Calculated properties

formula, system, theory, remark, result
InGaZnO4 quenched into the amorphous state at 3 K ps⁻¹, "Zn atom (bonded to 4 O; 2.95 Å from the defect) at interstitial H (charge -1; as a hydroxyl; nearest metals In at 2.3 Å, Ga at 2.5 Å, In at 2.5 Å, Ga at 2.8 Å and Zn at 3.0 Å)", DFT (r2SCAN), "such values missed their lab check; a learned potential made the glass; metals trap two of the electrons, and in HSE06 such forms are almost never as stable as charge +1", ⁶⁷Zn quadrupole coupling C_Q (eQV_zz/h) 23.8 MHz; asymmetry parameter of the nuclear quadrupole interaction 0.18
amorphous In-Ga-Zn oxide (In:Ga:Zn = 1:3:6), "Zn atom (bonded to 4 O; 3.75 Å from the defect) at an O vacancy (charge +2; the missing O was bonded to 1 In and 2 Zn; nearest metals In at 2.3 Å, Zn at 2.6 Å, Zn at 2.9 Å, Zn at 2.9 Å and Zn at 3.1 Å)", LAK on r²SCAN geometries, such values missed their lab check; a learned potential made the glass, ⁶⁷Zn quadrupole coupling C_Q (eQV_zz/h) 17.6 MHz
a-GaZnO (Ga:Zn = 5:1), "Zn atom (bonded to 4 O; to 5 O without the defect; 2.31 Å from the defect) at an O vacancy holding one H (charge +1; as H on metal; the missing O was bonded to 2 Ga and 2 Zn; nearest metals Ga at 1.9 Å, Zn at 2.0 Å, Zn at 2.3 Å, Ga at 2.4 Å and Ga at 3.2 Å)", DFT (r2SCAN), such values missed their lab check; a learned potential made the glass, ⁶⁷Zn quadrupole coupling C_Q (eQV_zz/h) 13.7 MHz; asymmetry parameter of the nuclear quadrupole interaction 0.87
a-InZnO (In:Zn = 1:5), "Zn atom (bonded to 4 O; 3.11 Å from the defect) at interstitial H (charge +1; as a hydroxyl; nearest metals Zn at 2.4 Å, In at 2.8 Å, Zn at 2.8 Å, Zn at 2.8 Å and In at 2.9 Å)", DFT (r2SCAN), such values missed their lab check; a learned potential made the glass; includes a lasting rearrangement of the glass, ⁶⁷Zn quadrupole coupling C_Q (eQV_zz/h) 23.2 MHz; asymmetry parameter of the nuclear quadrupole interaction 0.38
a-InZnO (In:Zn = 1:1), "Zn atom (bonded to 4 O at 1.96 to 2.07 Å), defect-free, melt-quenched sample 3", DFT (r2SCAN), such values missed their lab check; a learned potential made the glass, ⁶⁷Zn quadrupole coupling C_Q (eQV_zz/h) 17.4 MHz; asymmetry parameter of the nuclear quadrupole interaction 0.33
amorphous indium gallium zinc oxide with an atomic ratio of In:Ga:Zn = 2:1:1, "Zn atom (bonded to 4 O; 3.19 Å from the defect) at an O vacancy holding one H (charge -1; as H on metal; the missing O was bonded to 2 In and 1 Ga; nearest metals In at 1.9 Å, Ga at 2.1 Å, In at 2.3 Å, Zn at 2.7 Å and Zn at 3.2 Å)", DFT (r2SCAN), "such values missed their lab check; a learned potential made the glass; it may ionize in a larger cell; metals trap two of the electrons, and in HSE06 such forms are almost never as stable as charge +1", ⁶⁷Zn quadrupole coupling C_Q (eQV_zz/h) 32.6 MHz; asymmetry parameter of the nuclear quadrupole interaction 0.31
a-InZnO (In:Zn = 1:2), "Zn atom (bonded to 4 O at 1.96 to 1.99 Å) (the lower in coupling of 2 such), defect-free, melt-quenched sample 1", LAK on r²SCAN geometries, "such values missed their lab check; a learned potential made the glass; the sign means little, as η is near 1", ⁶⁷Zn quadrupole coupling C_Q (eQV_zz/h) 13.4 MHz
amorphous In-Ga-Zn oxide (In:Ga:Zn = 3:1:2), "Zn atom (bonded to 4 O; 2.97 Å from the defect) at an O vacancy holding one H (charge +1; as H on metal; the missing O was bonded to 1 In, 1 Ga and 2 Zn; nearest metals Ga at 1.7 Å, In at 2.2 Å, Zn at 2.9 Å, Zn at 3.0 Å and Zn at 3.0 Å)", LAK on r²SCAN geometries, such values missed their lab check; a learned potential made the glass; includes a lasting rearrangement of the glass, ⁶⁷Zn quadrupole coupling C_Q (eQV_zz/h) 28.4 MHz
amorphous indium gallium zinc oxide with an atomic ratio of In:Ga:Zn = 4:2:3, "Zn atom (bonded to 5 O; to 4 O without the defect; 2.48 Å from the defect) at interstitial H (charge +1; as a hydroxyl; nearest metals Zn at 2.5 Å, Zn at 2.5 Å, In at 2.5 Å, Ga at 2.8 Å and Ga at 2.8 Å)", LAK on r²SCAN geometries, such values missed their lab check; a learned potential made the glass, ⁶⁷Zn quadrupole coupling C_Q (eQV_zz/h) 30.8 MHz
amorphous indium gallium zinc oxide with an atomic ratio of In:Ga:Zn = 1:1:4, "Zn atom (bonded to 3 O and 1 H; to 4 O without the defect; 2.02 Å from the defect) at an O vacancy holding one H (charge +1; as H on metal; the missing O was bonded to 4 Zn; nearest metals Zn at 2.0 Å, Zn at 2.0 Å, Zn at 2.0 Å, Zn at 3.0 Å and Zn at 3.4 Å)", HSE06 on r²SCAN geometries, such values missed their lab check; a learned potential made the glass, ⁶⁷Zn quadrupole coupling C_Q (eQV_zz/h) 38.3 MHz
a-InZnO (In:Zn = 1:3), "Zn atom (bonded to 4 O; 3.87 Å from the defect) at interstitial H (charge -1; as a hydroxyl; nearest metals Zn at 2.6 Å, In at 2.7 Å, In at 2.8 Å, Zn at 2.9 Å and Zn at 2.9 Å)", DFT (r2SCAN), "such values missed their lab check; a learned potential made the glass; it may ionize in a larger cell; metals trap two of the electrons, and in HSE06 such forms are almost never as stable as charge +1", ⁶⁷Zn quadrupole coupling C_Q (eQV_zz/h) -25.4 MHz; asymmetry parameter of the nuclear quadrupole interaction 0.54
amorphous indium gallium zinc oxide with an atomic ratio of In:Ga:Zn = 2:1:2, "Zn atom (bonded to 4 O; 3.69 Å from the defect) at an O vacancy (charge 0; the missing O was bonded to 1 In, 1 Ga and 2 Zn; nearest metals Zn at 1.6 Å, Ga at 1.8 Å, Zn at 1.8 Å, In at 2.9 Å and Zn at 3.4 Å)", HSE06 on r²SCAN geometries, "such values missed their lab check; a learned potential made the glass; the sign means little, as η is near 1", ⁶⁷Zn quadrupole coupling C_Q (eQV_zz/h) -28.5 MHz
amorphous indium gallium zinc oxide with an atomic ratio of In:Ga:Zn = 3:2:1, "Zn atom (bonded to 4 O; 3.68 Å from the defect) at interstitial H (charge +1; as a hydroxyl; nearest metals Ga at 2.4 Å, Zn at 2.5 Å, Ga at 3.1 Å, In at 3.2 Å and Zn at 3.7 Å)", DFT (r2SCAN), such values missed their lab check; a learned potential made the glass, ⁶⁷Zn quadrupole coupling C_Q (eQV_zz/h) 20.7 MHz; asymmetry parameter of the nuclear quadrupole interaction 0.56
amorphous In-Ga-Zn oxide (In:Ga:Zn = 2:1:3), "Zn atom (bonded to 5 O; 3.73 Å from the defect) at an O vacancy holding one H (charge -1; as H on metal; the missing O was bonded to 1 In, 2 Ga and 1 Zn; nearest metals Ga at 1.3 Å, In at 1.7 Å, Zn at 2.7 Å, Ga at 3.1 Å and Zn at 3.3 Å)", DFT (r2SCAN), "such values missed their lab check; a learned potential made the glass; metals trap two of the electrons, and in HSE06 such forms are almost never as stable as charge +1", ⁶⁷Zn quadrupole coupling C_Q (eQV_zz/h) 14.9 MHz; asymmetry parameter of the nuclear quadrupole interaction 0.59
a-GaZnO (Ga:Zn = 1:2), "Zn atom (bonded to 4 O; 3.59 Å from the defect) at an O vacancy holding two H (charge +2; as one H on metal and a hydroxyl; the missing O was bonded to 1 Ga and 3 Zn; nearest metals Ga at 1.9 Å, Zn at 1.9 Å, Zn at 2.1 Å, Zn at 2.8 Å and Zn at 3.3 Å)", DFT (r2SCAN), such values missed their lab check; a learned potential made the glass, ⁶⁷Zn quadrupole coupling C_Q (eQV_zz/h) 27.7 MHz; asymmetry parameter of the nuclear quadrupole interaction 0.62
amorphous In-Ga-Zn oxide (In:Ga:Zn = 5:1:3), "Zn atom (bonded to 4 O at 1.92 to 2.01 Å), defect-free, quenched sample 1", DFT (r2SCAN), "such values missed their lab check; a learned potential made the glass; the sign means little, as η is near 1", ⁶⁷Zn quadrupole coupling C_Q (eQV_zz/h) 16.1 MHz; asymmetry parameter of the nuclear quadrupole interaction 0.96